[r²SCAN] Pt5CoV4 (Pmmm): electrons per atom (filled shells, V 3d) = 3.9, band centre from the Fermi level (filled shells, V 3d) = -1.99 eV, electrons per atom (filled shells, Co 3d) = 7.7, band centre from the Fermi level (filled shells, Co 3d) = -2.40 eV, electrons per atom (filled shells, Pt 5d) = 8.9, band centre from the Fermi level (filled shells, Pt 5d) = -4.30 eV
[r²SCAN] PtNi3Zr2Si4 (P-4m2): absorption of a small sphere in water (400 to 700 nm) = 11 μm²/μm³, absorption of a small sphere in water (700 to 1350 nm) = 5.5 μm²/μm³